WTa3C4 [No. 166], external pressure of 10 GPa / PBE+rVV10L / DOS within ~0.2 eV of EF 0.327 states/eV per atom
ordered InAs0.25Sb0.75 [No. 160] / LAK (remark: doubtful) / DOS within ~0.2 eV of EF 0.012 states/eV per atom
Al4Ni2PtCo [No. 139] / DFT (PBEsol) / DOS within ~0.2 eV of EF 0.524 states/eV per atom / near-EF spin polarization -21.42 % / maximum spin magnetic moment on a single atom 0.721 Bohr magnetons
B2 NbRu [Pm-3m] / revTPSS / DOS within ~0.2 eV of EF 1.527 states/eV per atom / Fermi velocity averaged over the Fermi surface 3.401 10⁵ m/s
B2 RuAl [Pm-3m] / MS2 / DOS within ~0.2 eV of EF 0.783 states/eV per atom / Fermi velocity averaged over the Fermi surface 5.569 10⁵ m/s / total-energy difference E − E_P213 -195.9 meV atom⁻¹
MoSiC2 [P3m1], +2.4% biaxial strain in the (10-10) plane / DFT (PBEsol) / DOS within ~0.2 eV of EF 0.405 states/eV per atom
HfSiCSn [No. 25] / revTPSS / DOS within ~0.2 eV of EF 0.717 states/eV per atom
Hf2P [No. 189] / DFT-LDA / DOS within ~0.2 eV of EF 0.673 states/eV per atom
ordered Hf0.5Zr0.5N [No. 59] / DFT (PBEsol) / DOS within ~0.2 eV of EF 0.259 states/eV per atom
ordered Co2Ge0.5Sn0.5 [No. 187], external pressure of 7.5 GPa / DFT (PBEsol) / DOS within ~0.2 eV of EF 1.208 states/eV per atom
CoMnCa2O6 [No. 123] / DFT-LDA / DOS within ~0.2 eV of EF 0.601 states/eV per atom / near-EF spin polarization 15.34 % / maximum spin magnetic moment on a single atom 2.203 Bohr magnetons
ordered IrAuGa1.5Al1.5 [No. 6], [001] axis strained uniaxially by +1.6% / DFT-LDA / DOS within ~0.2 eV of EF 0.217 states/eV per atom / strain-induced change in total energy 2.024 meV atom⁻¹ / uniaxial tensile stress (negative in compression) 2.510 GPa
NiAs-type MoN [P63/mmc], +1% uniaxial strain along [0001], other dimensions held / WC / DOS within ~0.2 eV of EF 0.822 states/eV per atom / Fermi velocity averaged over the Fermi surface 3.539 10⁵ m/s
rhombohedral Sb, [11-20] axis strained uniaxially by +1% / PBEsol+SOC (remark: doubtful) / DOS within ~0.2 eV of EF 0.083 states/eV per atom
NiPt2CoSi4 [No. 6] / DFT (PBE) / DOS within ~0.2 eV of EF 0.287 states/eV per atom
ZnAgPt2 [No. 47], under biaxial strain of -1% in the (100) plane / optB88-vdW / DOS within ~0.2 eV of EF 0.334 states/eV per atom / Fermi velocity averaged over the Fermi surface 7.896 10⁵ m/s / strain-induced change in total energy 2.316 meV atom⁻¹ / average of the two in-plane principal stresses (tension taken as positive) -2.352 GPa
AuInSb2 [No. 156] / LAK / DOS within ~0.2 eV of EF 0.620 states/eV per atom / Fermi velocity averaged over the Fermi surface 5.609 10⁵ m/s
ordered In0.5Ga0.5Se0.25Te0.75 [No. 25] / vdW-DF2 / DOS within ~0.2 eV of EF 0.404 states/eV per atom
ErHfC4 [Pmmm], +1% biaxial strain in the (010) plane / DFT (PBEsol) / DOS within ~0.2 eV of EF 0.885 states/eV per atom / near-EF spin polarization -78.44 % / maximum spin magnetic moment on a single atom 2.352 Bohr magnetons / strain-induced change in total energy 3.011 meV atom⁻¹ / average of the two in-plane principal stresses (tension taken as positive) 4.771 GPa
WSiC2 [No. 186], [0001] axis strained uniaxially by -4.5% / DFT (PBEsol) / DOS within ~0.2 eV of EF 0.474 states/eV per atom
PbAgLa2Sb4 [No. 115] / LAK / DOS within ~0.2 eV of EF 0.264 states/eV per atom
ordered Ba0.5Sr0.5NbO3 [No. 225] / r2SCAN meta-GGA / DOS within ~0.2 eV of EF 0.254 states/eV per atom
WReSeTe3 [P3m1] / PBE+D3(BJ) / DOS within ~0.2 eV of EF 0.556 states/eV per atom
V2NbTiN4 [No. 156] / WC / DOS within ~0.2 eV of EF 0.458 states/eV per atom